First-principles data

r²SCAN+D3(BJ) gives α-N in Pa-3 a ΔE relative to Immm of -4.77 meV/atom. HSEsol gives cubic K2CsSb in Fm-3m a calculated band gap E_g of 1.49 eV. Experimentally, it has a band gap of 1.0 eV (cubic, p-type photocathode). PBEsol gives orthorhombic PtTa5 in Cmmm a formation energy per atom of -0.24 eV/atom. LDA predicts that VSb2 in I4/mcm has a lowest optical phonon frequency at Γ (imaginary shown as negative) of 102.3 cm^-1. HSE06 gives TaNbAl in I4mm a density of states within about 0.2 eV of the Fermi energy of 0.789 states/eV per atom and a Fermi-surface average of v_F of 3.336 10⁵ m/s. PBEsol gives IrAl7 in Pmmm a density of states within about 0.2 eV of the Fermi energy of 0.300 states/eV per atom, a Voigt–Reuss–Hill shear modulus of 63.16 GPa, a Young's modulus E in the Hill approximation of 160.2 GPa, a Poisson's ratio (Hill) of 0.268, a polycrystalline longitudinal elastic wave velocity v_l of 6.191 km/s and a shear sound speed (polycrystalline) of 3.486 km/s. BEEF-vdW predicts that trigonal BiInCl6 in P312 has a lowest optical phonon frequency at Γ (imaginary shown as negative) of 39.80 cm^-1. RPA@r²SCAN predicts that rhombohedral Co2LaSi in R-3m has a formation energy per atom of -0.34 eV/atom. r²SCAN+D3(BJ) gives trigonal ScSiTe3 in P-31m a lattice parameter a of 7.013 Å, a c-axis length of 7.157 Å, a mass density of 4.966 g/cm^3 and a mean distance to the closest neighbouring atom of 2.554 Å. PBEsol gives orthorhombic CuIrHf in Cmcm (biaxially strained by -2.25% in the (010) plane) a density of states within about 0.2 eV of the Fermi energy of 0.517 states/eV per atom, a ΔE vs. the undeformed cell of 15.52 meV/atom and a mean in-plane normal stress in the tension-positive convention of -7.238 GPa. AM05 gives hexagonal AuSrP in P-6m2 a bulk modulus B_0 of 71 GPa. rev-vdW-DF2 gives AsSeCl in P3m1 an atomic volume of 24.0 A^3/atom. r2SCAN gives orthorhombic SrO2 in Cmcm a lattice parameter a of 5.151 Å, a cell length b of 8.272 Å, a c-axis length of 4.893 Å, a mass density of 3.811 g/cm^3, a mean distance to the closest neighbouring atom of 1.831 Å and a shortest Sr–neighbor distance in the first coordination shell of 2.501 Å. Experiment gives SrO2 (I4/mmm) a density of 4.78 g/cm³. PET-OMat-S (machine-learned potential) gives MnP-type WP in Pnma (-1% biaxial strain in the (010) plane) a lowest optical phonon frequency at Γ (imaginary shown as negative) of 116.4 cm^-1. PBEsol predicts that rhombohedral AgBa2O2F in R-3m has a Voigt–Reuss–Hill shear modulus of 12.82 GPa, a Young's modulus E in the Hill approximation of 35.47 GPa, an elastic modulus C11 of 78.72 GPa, an elastic modulus C12 of 51.91 GPa and an elastic modulus C13 of 39.26 GPa. vdW-DF-cx gives PtFe2Pd in P4/mmm a density of states within about 0.4 eV of the Fermi energy of 0.777 states/eV per atom, a spin polarisation near the Fermi level of -54.02 % and a maximum local spin moment of 2.912 μB. HISS gives orthorhombic Pt5Mn in Cmmm (biaxially strained by +2% in the (010) plane) a density of states within about 0.2 eV of the Fermi energy of 0.308 states/eV per atom, a spin polarisation near the Fermi level of -16.21 % and a maximum local spin moment of 4.423 μB. vdW-DF-C09 gives cubic AgLaMg2 in F-43m an atomic volume of 23.5 A^3/atom. SevenNet-0+D3(BJ) (machine-learned potential) predicts that monoclinic HfBaSiO5 in C2/c has a formation energy per atom of -3.28 eV/atom. PET-MAD-S 1.6 (machine-learned potential) gives tetragonal ZnRh2Hf in P4/mmm a formation energy per atom of -0.86 eV/atom. r2SCAN predicts that monoclinic Al4SiGe3P4 in Cm (biaxially strained by -2% in the (001) plane) has a calculated minimum direct band gap of 1.125 eV. r²SCANh predicts that trigonal Al2PAs in P3m1 has a calculated minimum direct band gap of 2.987 eV. MACE-MPA-0 (machine-learned potential) gives trigonal Au2CaSe2 in P-3m1 a lowest optical phonon frequency at Γ (imaginary shown as negative) of 27.12 cm^-1. PBEsol predicts that rhombohedral Si4As7N in R3 has an atomic volume of 16.7 A^3/atom. SOGGA11 gives orthorhombic Hg2SeTe in Pmmn (remark: doubtful) a density of states within about 0.2 eV of the Fermi energy of 0.433 states/eV per atom. r2SCAN gives cubic RhAgCaH6 in F-43m (uniaxially strained by +1.5% along [001], zero transverse strain) (remark: without LO-TO splitting) a maximum zone-center phonon frequency (no LO-TO splitting) of 1952 cm^-1. LAK predicts that RbK2H2F in I4/mmm (+1.5% biaxial strain in the (001) plane) has a ΔE vs. the undeformed cell of 1.285 meV/atom and a mean in-plane normal stress in the tension-positive convention of 0.775 GPa. PET-OMat-S+D3(BJ) (machine-learned potential) predicts that LiZnN in F-43m (+1% uniaxial strain along [111]) (remark: without LO-TO splitting) has a maximum zone-center phonon frequency (no LO-TO splitting) of 484 cm^-1. r²SCAN+rVV10 predicts that SnGeSi2O8 in Cmmm has a directionally averaged hole effective mass (harmonic mean) of 1.337 m0. r2SCAN gives monoclinic PtNiNb in C2/c (biaxially strained by +4.5% in the (001) plane) a density of states within about 0.2 eV of the Fermi energy of 0.691 states/eV per atom, a ΔE vs. the undeformed cell of 70.60 meV/atom and a mean in-plane normal stress in the tension-positive convention of 15.69 GPa. r2SCAN gives rhombohedral Sr2KO6I in R-3 (biaxially strained by +1.5% in the (11-20) plane) (remark: doubtful: the cells may differ in a second way, such as a distortion that only some of them made, so their differences needn't come from the stated change) an ε(0) of 10.1. DD-RSH-CAM predicts that K2TlI3 in Immm has a calculated band gap E_g of 5.06 eV.